Simulation summary

Within v2-sregTM, the neutral Au vacancy (V(Au)) (site 1 of 4) in Au4Ga3Sn3 intermetallic (P3m1, No. 156) (40-atom host supercell) is found to have a near-Fermi-level density of states (DOS, window half-width ≈ 0.4 eV) of 0.366 states/eV per atom.

Within GGA-PBEsol, NbV3O8 (Cm) is found to have a near-Fermi-level density of states (DOS, window half-width ≈ 0.4 eV) of 0.429 states/eV per atom, a spin polarization near EF of 88.48 % and a largest on-site spin moment of 1.210 Bohr magnetons.

Within HSE, a Pd-for-Pt substitution (Pd(Pt)) in Pt2NiCu9 intermetallic (P-3m1, No. 164) (1 out of 6) is found to have a near-Fermi-level density of states (DOS, window half-width ≈ 0.4 eV) of 0.286 states/eV per atom.

A neutral H interstitial defect (H(i)) in Ti3CuZn2 intermetallic (P4/mmm, No. 123) (24-atom host supercell) was studied in GGA-PBEsol, where its near-Fermi-level density of states (DOS, window half-width ≈ 0.4 eV) equals 1.038 states/eV per atom.